Calculated properties

* gas-phase encounter complex of MoOF4 and Si(OSiH3)3 leading to MoF4 and Si(O)(OSiH3)3, doublet; second reactant: a molecular model of an E′ centre, which is a threefold Si with an unpaired electron; surface modeled: silica: PW6B95-D3(BJ)//ωB97X-D3(BJ) (remark: not checked against measurements) enthalpy at 298 K relative to the separated reactants -22.1 kJ/mol